DFT results

La2CePt3Sn3 (space group Amm2) was studied in DFT (r2SCAN), where its nearest neighbours (Pt–Sn) equals 2.82 Å, its nearest neighbours (Ce–Pt) equals 3.09 Å and its nearest neighbours (La–Pt) equals 3.13 Å.

Within r2SCAN+U, NiP2TeO8 (space group P-1) is found to have a nearest neighbours (P–O) of 1.49 Å, a nearest neighbours (Ni–O) of 1.93 Å and a nearest neighbours (Te–O) of 1.96 Å.

La3CS2 (space group Fddd) was studied in DFT (r2SCAN), where its nearest neighbours (La–C) equals 2.71 Å and its nearest neighbours (La–S) equals 2.91 Å.

EuPtSb (space group Pnma) was studied in DFT (r2SCAN), where its nearest neighbours (Pt–Sb) equals 2.71 Å and its nearest neighbours (Eu–Pt) equals 3.17 Å.

Within DFT (r2SCAN), Y2MnNi4P3 (space group P-4m2) is found to have a nearest neighbours (Ni–P) of 2.22 Å, a nearest neighbours (Mn–Ni) of 2.35 Å and a nearest neighbours (Y–P) of 2.92 Å.

Pd2CuSb (space group Fm-3m) was studied in DFT (r2SCAN), where its nearest neighbours (Pd–Cu) equals 2.73 Å and its nearest neighbours (Pd–Sb) equals 2.73 Å.

Within DFT (r2SCAN), RaBi2F12 (space group P1) is found to have a nearest neighbours (Bi–F) of 1.96 Å and a nearest neighbours (Ra–F) of 2.69 Å.

Ca3Zn2Si4 (space group C2/m) was studied in DFT (r2SCAN), where its nearest neighbours (Zn–Si) equals 2.36 Å, its nearest neighbours (Ca–Si) equals 3.15 Å and its nearest neighbours (Ca–Zn) equals 3.15 Å.